{"compound": "high quartz (SiO₂)", "method": "DFT-PBEsol", "energy difference ΔE with respect to the P6522 phase [meV/atom]": 0.27}